tetragonal TaNi2Cu in I-4m2, no. 119; DFT-PBEsol; softest optical mode frequency at q = 0 (negative if unstable) 163.2 cm^-1; phonon contribution to the basal-plane electrical resistivity at 300 K 47.06 μΩ·cm; c-axis ρ_e-ph at 300 K 225.5 μΩ·cm; EPC constant λ 0.907; electron mean free path λ (300 K) 3.204 nm